- ordered In0.6Ga0.4P0.4As0.6 (space group R3m): DFT (PBEsol) G_VRH 32.43 GPa, VRH-averaged elastic modulus E 83.13 GPa, C11 110.2 GPa, C12 41.80 GPa, C13 35.48 GPa, C33 126.2 GPa
- LiNbO3-type magnesium metatitanate: PET-OMat-S (machine-learned potential) G_VRH 74.30 GPa, VRH-averaged elastic modulus E 191.6 GPa, C11 292.1 GPa, C12 112.3 GPa, C13 83.46 GPa, C33 236.6 GPa
- ordered Mg0.25Zn0.25Cd0.25Hg0.25Se (space group I-4): PET-OMat-S (machine-learned potential) G_VRH 17.80 GPa, VRH-averaged elastic modulus E 47.28 GPa, frequency of the highest optical mode at Γ in the computed cell 261.0 cm^-1, alloy formation enthalpy from the I-42m parent compounds Mg2CdHgSe4 and Zn2CdHgSe4 0.787 meV per atom, νH 0.328, polycrystalline longitudinal sound velocity 3.593 km s⁻¹
- PbLaKSeTe2 (space group Cmcm): MACE-MPA-0 (machine-learned potential) G_VRH 4.64 GPa, VRH-averaged elastic modulus E 12.53 GPa, νH 0.351, polycrystalline longitudinal sound velocity 1.969 km s⁻¹, isotropic aggregate VS 0.944 km s⁻¹, elastic-constant Debye temperature TD 93.78 K
- Mg3ZnSe4 (space group R-3m): PET-OMat-S (machine-learned potential) G_VRH 30.16 GPa, VRH-averaged elastic modulus E 77.48 GPa, C11 105.3 GPa, C12 41.11 GPa, C13 33.21 GPa, C33 113.5 GPa
- CaWF6 (space group Fm-3m): DFT (PBEsol) G_VRH 22.47 GPa, VRH-averaged elastic modulus E 60.13 GPa, C11 161.4 GPa, C12 12.04 GPa, C44 6.95 GPa, νH 0.338
- AlB6N4P3 (space group R3m): MACE-MPA-0 (machine-learned potential) G_VRH 99.96 GPa, VRH-averaged elastic modulus E 262.4 GPa, C11 351.4 GPa, C12 175.2 GPa, C13 138.3 GPa, C33 507.9 GPa
- V2WRh (space group P4/mmm): PET-OMat-S (machine-learned potential) G_VRH 71.55 GPa, VRH-averaged elastic modulus E 193.6 GPa, C11 307.6 GPa, C12 195.5 GPa, C13 162.6 GPa, C33 319.0 GPa
- Hf3C2O (space group P-3m1): SevenNet-0 (machine-learned potential) G_VRH 104.1 GPa, VRH-averaged elastic modulus E 271.7 GPa, C11 391.8 GPa, C12 178.3 GPa, C13 151.5 GPa, C33 346.4 GPa
- YBiS3 (space group P2_1/m): DFT (PBEsol) G_VRH 28.01 GPa, VRH-averaged elastic modulus E 73.09 GPa, frequency of the highest optical mode at Γ in the computed cell 310.0 cm^-1, νH 0.305, polycrystalline longitudinal sound velocity 4.218 km s⁻¹, isotropic aggregate VS 2.235 km s⁻¹
- RuPt2AgAl2 (space group P-4m2): PET-MAD-S 1.6 (machine-learned potential) G_VRH 23.96 GPa, VRH-averaged elastic modulus E 68.11 GPa, C11 159.9 GPa, C12 137.0 GPa, C13 133.5 GPa, C33 174.0 GPa
- ordered In0.125Ga0.375Al0.5Sb (space group R3m): DFT (PBEsol) G_VRH 28.34 GPa, VRH-averaged elastic modulus E 71.79 GPa, C11 93.70 GPa, C12 32.07 GPa, C13 27.26 GPa, C33 100.5 GPa
- AgIn2AsS2 (space group I-4m2): DFT (PBEsol) G_VRH 18.49 GPa, VRH-averaged elastic modulus E 50.28 GPa, C11 95.39 GPa, C12 35.53 GPa, C13 51.23 GPa, C33 71.90 GPa
- I8BrCl3 (space group P1): HSE06+D3(BJ) G_VRH 4.27 GPa, VRH-averaged elastic modulus E 11.10 GPa, frequency of the highest optical mode at Γ in the computed cell 341.9 cm^-1, alloy formation enthalpy from the P1 parent compounds I2Br and I2Cl 4.065 meV per atom, νH 0.300
- KLi2Bi (space group Pmmn): PBEsol+SOC G_VRH 9.96 GPa, VRH-averaged elastic modulus E 24.54 GPa, νH 0.232, polycrystalline longitudinal sound velocity 2.735 km s⁻¹, isotropic aggregate VS 1.615 km s⁻¹, elastic-constant Debye temperature TD 174.4 K
- ordered GaInTe0.5S1.5Se (space group P1): DFT (PBEsol) G_VRH 15.88 GPa, VRH-averaged elastic modulus E 39.75 GPa, νH 0.251, polycrystalline longitudinal sound velocity 3.171 km s⁻¹, isotropic aggregate VS 1.828 km s⁻¹
- ordered Cs0.75Rb1.25S (space group Pm): PET-OMAD-S (machine-learned potential) G_VRH 4.83 GPa, VRH-averaged elastic modulus E 13.03 GPa, νH 0.350, polycrystalline longitudinal sound velocity 2.389 km s⁻¹, isotropic aggregate VS 1.148 km s⁻¹, elastic-constant Debye temperature TD 116.3 K
- YHfN2 (space group R-3m): PET-OMAD-S (machine-learned potential) G_VRH 149.8 GPa, VRH-averaged elastic modulus E 360.1 GPa, C11 397.3 GPa, C12 95.88 GPa, C13 119.8 GPa, C33 349.8 GPa
- Sc4AlN5 (space group I4/m): PET-OMAD-S (machine-learned potential) G_VRH 158.1 GPa, VRH-averaged elastic modulus E 378.9 GPa, C11 413.7 GPa, C12 113.3 GPa, C13 106.5 GPa, C33 400.8 GPa
- Sr2CuPdCl8 (space group Fmmm): HSEsol (remark: not the ground state) G_VRH 14.57 GPa, VRH-averaged elastic modulus E 39.03 GPa, frequency of the highest optical mode at Γ in the computed cell 329.4 cm^-1, largest local magnetic moment (spin contribution) 0.636 μ_B, alloy formation enthalpy from the I4/mcm parent compounds SrCuCl4 and SrPdCl4 -0.189 meV per atom, νH 0.340
- WMo2Pt (space group P4/mmm): PET-OMAD-S (machine-learned potential) G_VRH 110.8 GPa, VRH-averaged elastic modulus E 296.5 GPa, C11 377.9 GPa, C12 278.2 GPa, C13 266.5 GPa, C33 379.2 GPa
- ordered YSc0.5Al0.5N2 (space group R3m): PET-OMAD-S (machine-learned potential) G_VRH 114.7 GPa, VRH-averaged elastic modulus E 285.3 GPa, C11 340.9 GPa, C12 124.5 GPa, C13 87.37 GPa, C33 391.2 GPa
- Pb3ZnSeTe3 (space group Cm): MACE-MPA-0 (machine-learned potential) G_VRH 9.34 GPa, VRH-averaged elastic modulus E 23.67 GPa, νH 0.267, polycrystalline longitudinal sound velocity 2.064 km s⁻¹, isotropic aggregate VS 1.164 km s⁻¹, elastic-constant Debye temperature TD 118.3 K
- WVSi4 (space group P4/nmm): PET-OMat-S (machine-learned potential) G_VRH 142.0 GPa, VRH-averaged elastic modulus E 340.8 GPa, C11 302.9 GPa, C12 159.9 GPa, C13 97.57 GPa, C33 389.1 GPa
- Rb2NaCe3S6 (space group C2/m): PET-OMat-S (machine-learned potential) G_VRH 20.68 GPa, VRH-averaged elastic modulus E 51.88 GPa, frequency of the highest optical mode at Γ in the computed cell 237.7 cm^-1, alloy formation enthalpy from the R-3m parent compounds RbCeS2 and NaCeS2 24.92 meV per atom, νH 0.255, polycrystalline longitudinal sound velocity 4.033 km s⁻¹
- Al4NAs2P (space group I-4): DFT (PBEsol) G_VRH 50.28 GPa, VRH-averaged elastic modulus E 128.7 GPa, C11 143.3 GPa, C12 74.59 GPa, C13 76.24 GPa
- TiGe2O6 (space group P-31m): rigid-ion Morse (force field) G_VRH 130.9 GPa, VRH-averaged elastic modulus E 332.6 GPa, C11 457.0 GPa, C12 177.3 GPa, C13 135.5 GPa, C33 379.5 GPa
- ordered Hg0.25Cd0.75S0.75Se0.25 (space group R3m): DFT (PBEsol) G_VRH 16.61 GPa, VRH-averaged elastic modulus E 45.51 GPa, C11 86.51 GPa, C12 47.28 GPa, C13 41.58 GPa
- ordered GeS0.8Se0.2 (space group R-3m): DFT (PBEsol) G_VRH 52.66 GPa, VRH-averaged elastic modulus E 126.5 GPa, C11 136.9 GPa, C12 28.49 GPa, C13 46.98 GPa, C33 117.1 GPa
- MoP2 (molybdenum diphosphide) (space group C2/m): PET-OMAD-S (machine-learned potential) G_VRH 105.4 GPa, VRH-averaged elastic modulus E 264.4 GPa, νH 0.254, polycrystalline longitudinal sound velocity 7.238 km s⁻¹, isotropic aggregate VS 4.156 km s⁻¹, elastic-constant Debye temperature TD 566.0 K
- Cs5AgO2Te (space group P4/mmm): MACE-MPA-0 (machine-learned potential) G_VRH 7.80 GPa, VRH-averaged elastic modulus E 20.52 GPa, C11 30.79 GPa, C12 11.64 GPa, C13 11.38 GPa, C33 37.24 GPa
- KIrTe2 (space group P-3m1): DFT (PBEsol) G_VRH 28.54 GPa, VRH-averaged elastic modulus E 71.89 GPa, C11 114.6 GPa, C12 38.07 GPa, C13 27.67 GPa